Formula  Space group  System  Theory  Remark  Computed band gap [eV]
Mg2Zn5STe6  R3m, No. 160  -  hybrid DFT (HSE06)  -  1.67
Ba2PbSnSe3S  Pm, No. 6  +2% axial strain in the [001] direction  DD-r²SCANH  -  2.14
ZrIrLiAl  F-43m, No. 216  fixed ZrIrCuAl cell  hybrid DFT (HSE06)  -  0.00
HfGeO4  Cmmm  +3% biaxial strain in the (001) plane, other dimensions held  hybrid DFT (HSE06)  -  3.12
TaVIr2O8  Immm  -  hybrid DFT (HSE06)  -  0.00
RbHgF  P4/nmm  on the lattice of CsHgF  hybrid DFT (HSE06)  doubtful: it relaxed to a cell whose proportions differ from the given one's by over 8%  3.14
InAl6Sb7  R3m, No. 160  -  vdW-DF3-opt1  -  0.90
GaSCl  P21/m, No. 11  -  DD-PBE0  -  4.68
Zn4SSeTe2  R3m  -  DFT (PBEsol)  -  0.39
CsMg4Sb3  P4/mmm, No. 123  -  DFT (LDA)  -  0.80
ScGaO3  Pcca, No. 54  -  DFT (PBEsol)  -  3.61
Ag2AlBS4  I-4, No. 82  -1.5% (001) biaxial strain  PBEsol0  -  3.86
TiRu2RhAl2  Cmmm  +1.2% uniaxial strain along [010]  hybrid DFT (HSE06)  -  0.00
CsCuSe  Cmcm  -1.2% uniaxial strain along [100]  DFT (LDA)  -  1.66
In4PAsSb2  P-4m2  -  HISS+SOC  -  0.40
Hf2TaVS4Se4  C2/m, No. 12  -  DFT (LDA)  -  0.00
Hf2SnPtSe8  P3m1, No. 156  -  MS1  -  0.37
MgCdZnS3  Cm  -  DD-r²SCANH  -  3.85
Li4CuNCl2  Immm  -  hybrid DFT (HSE06)  -  2.48
InGa2NAs2  Imm2, No. 44  -  DFT (r2SCAN)  -  0.00
SnHg2TeSSe  P21, No. 4  at a pressure of 2 GPa  hybrid DFT (HSE06)  -  0.00
IrNi5  Cmmm, No. 65  -  DFT (r2SCAN)  -  0.00
Ba3STe2  I4/mmm, No. 139  -  hybrid DFT (HSE06)  -  2.33
Ca3GaO  Pm-3m  +1.6% biaxial strain in the (001) plane, other dimensions held  HSEsol  -  0.00